| Compound | Symmetry | Theory | Remark | Result | expt. |
|---|---|---|---|---|---|
| tetragonal BaTiO3 | P4mm | MS2 | doubtful | photon energy at which the absorption coefficient reaches 10 μm⁻¹ 2.854 eV; reflectance at 589 nm 21.87 %; 589 nm refractive index 2.757; absorption index k at 589 nm 0.003; 193 nm refractive index 2.048; absorption index k at 193 nm 0.661 | refractive index = 2.4 (average index) |
| Sn₂Ir | Fm3̄m | rSCAN | - | reflectance at 589 nm 49.05 %; 589 nm refractive index 2.275; absorption index k at 589 nm 2.671; 193 nm refractive index 1.378; absorption index k at 193 nm 2.728 | - |